Mn-doped Σ9 (221)[1-10] symmetric tilt grain boundary in fcc Cu, substitutional at Cu site, 2.61 solute atoms/nm² by PBEsol + Landauer transport (remark: the same calculation in r2SCAN missed its lab check on pure metals' clean boundaries; the functionals differ widely on the added resistance; what a magnetic solute adds depends strongly on the functional; may not be converged) => specific resistance added to the clean boundary's 0.070 fΩ m², specific resistance 0.316 fΩ m², mean electron reflection probability 26.5 %, Landauer conductance per area 0.8382 ×10¹⁵ S/m²
H at the Σ5 (001) twist grain boundary in bcc Mo, interstitial, 2.01 solute atoms per nm² by LAK + Landauer transport (remark: the same calculation in r2SCAN missed its lab check on pure metals' clean boundaries; may not be converged) => specific resistance added to the clean boundary's 0.11 fΩ m², specific resistance 1.30 fΩ m², mean electron reflection probability 60.8 %, Landauer conductance per area 0.4690 ×10¹⁵ S/m²